Simulation summary

Task: estimate the RPBE on rescaled r2SCAN geometries result for F at an interstitial site in cobalt aluminide (Pm-3m) (most favorable position, F surrounded by 2 Al and 2 Co atoms, supplied by HF decomposition with H2 evolution) (remark: not checked against measurements; run without spin, though r2SCAN would give the crystal moments).
Answer: solution energy (without zero-point energy) 4.23 eV and solution energy (with zero-point energy from r2SCAN) 4.19 eV

Q: What does r2SCAN+rVV10 on r2SCAN geometries give for an additional Cu atom in organosilicate glass (SiCOH) containing one CH3 group for every three Si (charge state q = +2, electron chemical potential at midgap, average over the cells' most stable sites) (remark: not checked against measurements; the glass is a bond-switching model)?
A: The solution energy (against bulk Cu) is 5.31 eV and the solution energy (against a free Cu atom) is 1.17 eV.

Q: What does PBE0-D3(BJ) on r2SCAN+rVV10 geometries give for one H2 molecule in amorphous Si4O5N2 (at one cell's lowest site, centred 2.85 Å from the nearest atom of the undisturbed glass, closest contact H to O 2.72 Å) (remark: not checked against measurements; a learned potential made the glass)?
A: The solution energy (from the free gas, negative if bound) is -0.14 eV.

Q: What does HSE06 on r2SCAN geometries give for Cu interstitial in a-Ge2As3Se5 (charge state q = -1, electron chemical potential at midgap, average over the cells' most stable sites) (remark: not checked against measurements; a learned potential made the glass; the guest binds to a flaw of the glass in some cells; the glass settled further in some cells)?
A: The solution energy (against a free Cu atom) is -2.63 eV.

Q: What does HSE06 on r2SCAN geometries give for Ni dissolved interstitially in amorphous silicon nitride SiN:H with 20% H (charge state q = +3, electron chemical potential at midgap, average over the cells' most stable sites) (remark: not checked against measurements; the glass is a bond-switching model; charge or spin leaves the guest in some cells; the guest binds to a flaw of the glass in some cells)?
A: The solution energy (against a free Ni atom) is 1.62 eV.

Q: What does r2SCAN give for In interstitial in a-SiO2 (charge 0 e, most stable site in each amorphous cell, cell-averaged) (remark: not checked against measurements; a learned potential made the glass)?
A: The solution energy (against bulk In) is 2.12 eV and the solution energy (against a free In atom) is -0.27 eV.

Task: estimate the rev-vdW-DF2 on r2SCAN+rVV10 geometries result for one N2 molecule in ZrO2 in non-crystalline form (lowest-energy site in one cell, centered 2.01 Å from the nearest atom of the pristine glass, shortest contact N–Zr 2.41 Å) (remark: not checked against measurements; a learned potential made the glass; for the intact gas, which may also react with the glass).
Answer: solution energy (from the free gas, negative if bound) 1.07 eV

Task: estimate the r2SCAN on r2SCAN+rVV10 geometries result for one H2O molecule in amorphous hydrogenated silicon with 10 at.% hydrogen content (simulated as H12Si108) (energetically preferred site in one glass model, centered 2.66 Å from the nearest atom of the unperturbed network, closest approach H–H at 1.77 Å) (remark: not checked against measurements; a learned potential made the glass; bonds of the glass change; for the intact gas, which may also react with the glass).
Answer: solution energy (from the free gas, negative if bound) -0.42 eV

Q: What does RPBE on rescaled r2SCAN geometries give for chlorine trapped by the aluminum vacancy in trinickel aluminide (Pm-3m) (Cl neighboring 12 Ni, incl. Al vacancy formation, μ_Cl from Cl2(g), μ_Al from pure Al) (remark: not checked against measurements; run without spin, though r2SCAN would give the crystal moments)?
A: The solution energy (without zero-point energy) is 4.21 eV and the solution energy (with zero-point energy from r2SCAN) is 4.22 eV.

Task: estimate the RPBE on r2SCAN geometries result for La interstitial in a-Ta4N5 (relaxation started from the biggest holes in the network, averaged over sites) (remark: not checked against measurements; a learned potential made the glass; the glass settled further at some sites).
Answer: solution energy (against bulk La) -0.72 eV

Q: What does HSE06 on r2SCAN geometries give for Mo interstitial in a-GeSe2 (charge state q = +1, electron chemical potential at midgap, average over the cells' most stable sites) (remark: not checked against measurements; a learned potential made the glass; the guest binds to a flaw of the glass in some cells; the glass settled further in some cells)?
A: The solution energy (against a free Mo atom) is -5.10 eV.

Task: estimate the r2SCAN on r2SCAN+rVV10 geometries result for one He atom in amorphous Ta2O5 (at one cell's lowest site, centred 2.55 Å from the nearest atom of the undisturbed glass, closest contact He to O 2.59 Å) (remark: not checked against measurements; a learned potential made the glass).
Answer: solution energy (from the free gas, negative if bound) 0.06 eV

Task: estimate the r2SCAN on r2SCAN+rVV10 geometries result for one H2 molecule in hydrogenated amorphous silicon nitride (SiN:H) with 20% H (modelled as Si44N62H26) (at one cell's lowest site, centred 2.02 Å from the nearest atom of the undisturbed glass, closest contact H to H 2.01 Å) (remark: not checked against measurements; the glass is a bond-switching model).
Answer: solution energy (from the free gas, negative if bound) 0.06 eV

Q: What does r2SCAN give for oxygen trapped by the molybdenum vacancy in Mo-Al compound Mo3Al (Pm-3n) (O neighbouring 1 Al and 3 Mo, vacancy creation included, O from H2O precursor giving off H2, Mo removed to its elemental phase) (remark: not checked against measurements)?
A: The solution energy (without zero-point energy) is 3.61 eV and the solution energy (with zero-point energy) is 3.38 eV.

Task: estimate the r2SCAN+rVV10 on rescaled r2SCAN geometries result for H at an interstitial site in hafnium nitride (Fm-3m) (lowest-energy site, H coordinated by 4 Hf and 4 N, relative to gas-phase H2) (remark: not checked against measurements).
Answer: solution energy (without zero-point energy) 1.39 eV and solution energy (with zero-point energy from r2SCAN) 1.53 eV

Q: What does rev-vdW-DF2 on r2SCAN+rVV10 geometries give for one NH3 molecule in amorphous Si36F8O68 representing fluorosilicate glass (SiOF) with 7 at.% F (lowest-energy site in one cell, centered 2.16 Å from the nearest atom of the pristine glass, shortest contact H–F 2.01 Å) (remark: not checked against measurements; the glass is a bond-switching model)?
A: The solution energy (from the free gas, negative if bound) is -0.45 eV.